1T-SnSe2 (space group P-3m1) by r2SCAN+D4 -> computed E_gap 0.96 eV [experiment: band gap = 0.97 eV (CdI2 type, single crystal, 300 K, indirect, forbidden transitions, optical absorption edge)]
CsSCN (space group Pnma) by optB88-vdW -> modulus of elasticity in shear (isotropic) 5.66 GPa, isotropic Young's modulus 15.2 GPa, effective isotropic Poisson ratio 0.344, single-crystal elastic constant C11 21.5 GPa, single-crystal elastic constant C12 8.4 GPa, single-crystal elastic constant C13 17.9 GPa